DFT results

According to r²SCAN+rVV10, La2SnBi5 [Cmmm, orthorhombic] has a La–Bi nearest-neighbor distance of 3.43 Å, a closest Bi–Bi contact distance of 3.46 Å and a Sn–Bi nearest-neighbor distance of 3.46 Å.
According to r2SCAN, Co2RhIr9 [P4/mmm] has a magnetization M of 0.00 Bohr magnetons per atom.